We ran DFT (r2SCAN) on zinc-blende GaSb [F-43m] and found that its hardness (Vickers, empirical estimate) is 5.248 GPa, its longitudinal sound velocity v_l (polycrystalline) is 4.252 km s⁻¹, its transverse elastic wave velocity in the polycrystal is 2.510 km s⁻¹ and its Debye temperature from elastic constants is 270.1 K. As measured, GaSb (F-43m) has a microindentation hardness of 4.48 GPa, a longitudinal speed of sound of 4.3 km/s, a transverse speed of sound of 2.52 km/s and a Debye temperature of 265 K.